compound & space group & case & measured & functional & remark & result \\
\hline
Zr14N19 & C2/m & - & - & r²SCAN & the magnetic order is undecided & magnetic moment 0.01 μB per atom \\
La$_{6}$(OH)$_{2}$As$_{5}$(0001) slab & R-3m & - & - & r2SCAN+D4 & - & γ$_{surf}$ 0.14 J/m² \\
Cu$_{2}$FeS$_{3}$(010) slab & Pnma & slab: large & - & r²SCAN & - & adsorption energy of COOH calculated with the r²SCAN functional -0.62 eV; adsorption energy of HCOO calculated with the r²SCAN functional -0.20 eV; adsorption energy of COOH relative to that of HCOO at the r²SCAN level -0.42 eV \\
BeSiN2 & P-4m2 & - & - & HSE06 with spin-orbit coupling where it matters, at 300 K & - & electron density-of-states effective mass (HSE06) 0.54 mₑ \\
cubic Laves phase CuBe$_{2}$ & - & - & - & r²SCAN & - & mass per unit volume 5.11 g/cm^3; formation energy with respect to competing phases -32 meV atom⁻¹; cohesive energy per atom 3.98 eV atom⁻¹; total density of states (TDOS) at E$_{F}$ 0.14 per eV per atom \\
ErCd2 & P6/mmm & - & - & r²SCAN & - & modulus of elasticity in shear 36 GPa; elastic modulus 91 GPa \\
CuV$_{2}$O$_{6}$ & Cmce & double counting: following, kelvin: 600 & - & r2SCAN+DMFT at 600 K & - & minimum of the magnetic-ion character at the VBM and at the CBM (DMFT, 0 if gapless or if the gap is set by a wide band) 12 % \\
Ti3P-type Ta$_{3}$Ge & - & - & Ta3Ge (Fe3P type, I-4): density = 14.83 g/cm³ (X-ray density, X-ray powder diffraction) & r2SCAN+rVV10 & - & mass per unit volume 14.94 g/cm^3; formation energy with respect to competing phases -40 meV atom⁻¹; cohesive energy per atom 7.61 eV atom⁻¹; total density of states (TDOS) at E$_{F}$ 0.47 per eV per atom \\
Cu6MgO8 & Fm-3m & - & - & r²SCAN & - & bulk modulus B$_{0}$ 148 GPa \\
CuPt-ordered GaAs$_{0.5}$P$_{0.5}$(11-20) slab & R3m & - & - & r²SCAN & - & ionization potential 5.31 eV \\
ordered Mg$_{1.5}$Zn$_{3.5}$TeO$_{8}$ & C222$_{1}$ & Li$_\text{Zn}$ & - & the study of a defect (r2SCAN, against HSE06's band edges, with one trapped carrier's self-interaction removed) & - & mid-gap defect formation energy in the most favourable chemical-potential limit 0.87 eV \\
Ag$_{6}$NbP$_{5}$N$_{12}$ & Pc & - & - & r2SCANh & - & formation energy -0.23 eV atom⁻¹ \\